DFT results

With HSE06 on r2SCAN+rVV10 geometries, we obtain for polar orthorhombic (space group No. 29) ZrO$_{2}$ co-substituted with Gd (6.25% of cation sites) and Ge (3.12% of cation sites) plus compensating O-site vacancies (1.56% of O sites) (zero stress, single Zr$_{29}$Gd$_{2}$GeO$_{63}$ SQS, homogeneous polarization switching via Pbcm, O ions crossing the cation planes) (remark: not checked against measurements) a transition-state energy for polarization switching, relative to the initial polar state of 155.4 meV per formula unit. Calculations on a substitutional carbon impurity at the yttrium site (CY) in YAG (yttrium aluminum garnet) with r²SCAN yield a C local moment for q = -2 (PAW sphere) of 0.42 μB. Calculations on Ba$_{2}$NiSi$_{3}$ (space group No. 189) (relaxed using the r2SCAN functional) with r2SCAN + Boltzmann transport with a constant relaxation time (remark: this method missed its lab check on Hall coefficients for a constant mean free path; the mean Hall coefficient's sign depends on the scattering that is assumed; so anisotropic that a polycrystal's value can lie far from the mean) yield a normal Hall coefficient at 295 K (low field along a, negative for n-type conduction) of 3.93 ×10⁻¹⁰ m³/C, a low-field ordinary Hall coefficient R$_{H}$ at 295 K for B ∥ c of 29.3 ×10⁻¹⁰ m³/C and an ordinary Hall coefficient R$_{0}$ in the weak-field limit at 295 K, averaged over directions (negative for electron-like carriers) of 12.4 ×10⁻¹⁰ m³/C. With r²SCAN, we obtain for a substitutional chromium impurity at the tantalum site (CrTa) in B-tantalum(V) oxide a Cr local moment for q = -2 (PAW sphere) of 2.58 μB. Calculations on a substitutional tantalum impurity at the germanium site (TaGe) in alpha-quartz germanium oxide (space group No. 152) with HSE06 yield a nearest-neighbor Ta-O distance (charge state +1) of 1.83 Å, an off-center displacement of Ta (charge state +1) of 0.06 Å, a nearest-neighbor Ta-O distance (charge state -1) of 1.87 Å and an off-center displacement of Ta (charge state -1) of 0.42 Å. Calculations on hydrogen at an interstitial site next to a silicon vacancy defect (H$_\text{i}$–Vac$_\text{Si}$) in 3C-silicon carbide (3C polytype, charge 0, spin 3/2, about C3v symmetry, nucleus: C with 3 Si at 1.85 Å, with the most spin, mean of 3 alike) with HSE06 (remark: a state with opposed spins is lower; not HSE06's ground state) yield an isotropic ¹³C hyperfine coupling constant of 33.4 MHz, a dipolar part of the ¹³C hyperfine interaction, (A∥ − A$_{iso}$)/2 of 21.4 MHz, a Voronoi spin population of the atom of 0.737 electrons, a site-projected net spin of s character (PAW sphere) of 0.027 electrons and an atomic p spin population ρ$_{p}$ (PAW sphere) of 0.364 electrons. Calculations on a Ga atom (bonded to 4 O; 3.61 Å from the defect) at an O vacancy (charge 0; the missing O was bonded to 2 Ga and 2 Zn; nearest metals Ga at 1.5 Å, Ga at 1.7 Å, Zn at 2.5 Å, Zn at 2.6 Å and Ga at 3.3 Å) in amorphous GaZnO_x (Ga/Zn = 5/1) with HSE06 on r2SCAN geometries (remark: such values missed their lab check; a learned potential made the glass) yield a ⁷¹Ga quadrupolar coupling constant C_Q of 9.5 MHz. Calculations on a Cl atom (in ClIn; bonded to In) of reacted InCl3 (split into ClIn (on Ru) and 2 × Cl (on Ru)) on adsorbate-free Ru (0001) facet (surface coverage 0.99 nm⁻²) with r2SCAN ΔSCF on r2SCAN+rVV10 geometries (remark: not checked against measurements; other products may be lower) yield a Cl 2p3/2 XPS shift due to initial-state effects, relative to In-bound Cl in InCl$_{3}$ vapor, after adding the work function of the surface without adsorbate of -0.74 eV. Calculations on a free-standing (111) film of 5 cation layers cut from monoclinic (P21/c) HfO2 (with 4 × (O added as a peroxide) on each face per 49 Å² cell) with r2SCAN+rVV10 (remark: not checked against measurements) yield a surface stress component parallel to the 7.26 Å lattice vector (positive = tensile) of 0.32 N/m, a surface stress τ transverse to the 7.26 Å unit-cell edge (τ > 0 tensile) of 0.11 N/m and a magnitude of the surface stress f$_{xy}$ (x along the 7.26 Å cell edge) of 1.14 N/m. With PBE0-D3(BJ)//ωB97X-D3(BJ), we obtain for the gas-phase DEA reaction ZrCl$_{2}$Br$_{2}$ + e⁻ → ZrCl$_{2}$Br⁻ + Br (remark: not checked against measurements; a ground state's spin is unsure) a thermochemical onset at 0 K of 2.87 eV. Calculations on V_O–Cl complex near the a-SiO$_{2}$/a-InGaZnO$_{4}$ interface (distance from interface 2 into the amorphous InGaZnO$_{4}$: 0.7 Å) with HSE06 (remark: one site in one model; not checked against measurements) yield an energy required to remove the Cl atom to a free neutral atom at fixed defect charge +1 of 3.12 eV. With r2SCAN-D4//ωB97X-D3(BJ), we obtain for dissociative electron attachment to gas-phase SO$_{2}$F yielding O⁻ and SOF (remark: not checked against measurements) a thermochemical onset at 0 K of 2.41 eV.